Calculated properties

Compound & Case & Theory & Remark & ⁶⁷Zn quadrupolar coupling constant C_Q [MHz] \\
\hline
underdense amorphous InGaZnO4 of density 5.53 g/cm³ & Zn atom (bonded to 5 O; 3.82 Å from the defect) at interstitial H (charge +1; as a hydroxyl; nearest metals Zn at 2.4 Å, Ga at 2.6 Å, Ga at 2.6 Å, In at 3.1 Å and Zn at 3.2 Å) & HSE06 on r²SCAN geometries & such values missed their lab check; a learned potential made the glass & -21.3 \\